DFT results

With rev-vdW-DF2, we obtain for the band of the Si-O stretch of O bonded to Hf and Si (mixed with the Hf-O stretch of O bonded to Hf and Si; one mode per cell) at the reacting site after the step O-HfCl3* + H → O-HfCl2* + HCl (earlier: HfCl4 binds at O-H and loses Cl as HCl) on low-cristobalite SiO2(101) (single-silanol coverage: 4.9 nm⁻²) (1.6 nm² surface cell) (remark: not checked against measurements; the product may have lower forms) an IR intensity per cell with the field normal to the surface of 230 km/mol.